Formula; Space group; Functional; Remark; Result
Co₄Ga₂MnMo; P4/mmm; r2SCAN; -; "largest atomic magnetic moment 3.49 μ_B; saturation magnetisation μ_0M_s 0.00 T; absolute value of the spin polarization at E_F 0.0 %; energy of the lowest non-ferromagnetic order relative to the ferromagnetic state -15.3 meV per magnetic atom"
AsCl₃O; Pnma; r²SCAN+D4; -; "ρ 2.57 g/cm3; energy relative to the most stable decomposition products 19 meV per atom"
CoCr₄S₈Zn; F4̄3m; r2SCAN; -; "largest atomic magnetic moment 2.73 μ_B; saturation magnetisation μ_0M_s 0.43 T; energy of the lowest non-ferromagnetic order relative to the ferromagnetic state -51.3 meV per magnetic atom"
K2Ni2CoF9; P4/nmm; r²SCAN+U; -; "ρ 3.81 g/cm3; energy relative to the most stable decomposition products 27 meV per atom"
barium zinc fluoride; I4₁/a; HSE06; -; calculated bandgap 7.61 eV
La₂Mn₇O₁₀; I4̄m2; r²SCAN+U; the magnetic order is undecided; net magnetic moment μ 0.26 Bohr magnetons per atom
CsHS₂V₂; Cmcm; r²SCAN+rVV10; -; "ρ 3.18 g/cm3; energy relative to the most stable decomposition products 454 meV per atom; atomisation energy per atom 3.87 eV per atom"
AgCl₂Cs; Cmcm; r2SCAN; -; "ρ 4.30 g/cm3; energy relative to the most stable decomposition products -4 meV per atom; atomisation energy per atom 3.01 eV per atom"